Calculated properties

monoclinic Pt8PTe7 in No. 8 was studied in r2SCAN, where its energy of formation equals -0.37 eV/atom.

Ag5Au2In5(SO4)12 in P-1 was studied in HSE06, where its net moment equals 0.00 μB/atom.

Within r2SCAN, tetragonal UNi2P2 in No. 139 (spin polarisation off) is found to have a volume of 13.8 Å³/atom.

monoclinic Gd2MgBe2Si2O10 in No. 14 was studied in r²SCAN+U, at the ground state's structure, where its estimated depth of Ce³⁺'s 5d level below the conduction band equals 0.68 eV.

Within r2SCAN, Nb2ReAu in P4/nmm is found to have an energy of formation of -0.19 eV/atom.

Within r2SCAN, monoclinic Mo4PdInN2 in No. 10 is found to have a volume of 13.3 Å³/atom.

tetragonal ScTe in No. 129 was studied in r²SCAN+rVV10, where its energy of formation equals -1.30 eV/atom.

trigonal CaFe4O7 in No. 147 was studied in r²SCAN+U, where its largest atomic moment equals 3.97 μB, its magnetisation equals 0.14 T and its lead of parallel spins over the best other order equals -157 meV per magnetic atom. Measurements on CaFe4O7 (phase not stated) find a saturation magnetisation of 0.129 T (single crystal, stabilized with 3.0 mole-% Gd2O3, from ferromagnetic resonance study).

Within vdW-DF-cx, monoclinic TaSeBr in No. 12 (spin polarisation off) is found to have an energy of formation of -0.83 eV/atom.

Within r2SCAN, orthorhombic WTeSe in No. 58 is found to have a net moment of 0.00 μB/atom.

tetragonal BaTiP2 in No. 129 was studied in r2SCAN, where its energy of formation equals -1.26 eV/atom.

Within HSEsol, Pb7Al16CrSe16S16 in P2 is found to have a density of 4.59 g/cm³.

tetragonal Ru2AlGe2 in No. 139 was studied in r2SCAN, where its density equals 8.82 g/cm³, its energy above competing phases equals 147 meV/atom, its cohesive energy equals 5.11 eV/atom and its states at Fermi level equals 0.31 per eV per atom.

Within r2SCAN, orthorhombic Ba4ZnO in No. 63 is found to have a volume of 45.1 Å³/atom.

Within r2SCAN, a neutral O vacancy in Zr24GeO47 in P1 is found to have a change of the net moment by a vacancy of 0.00 μB.

A (10-17)-oriented surface of rhombohedral BeNiAl4O8 in No. 166 was studied in r²SCAN+U (remark: may be polar), where its surface energy equals 2.27 J/m2.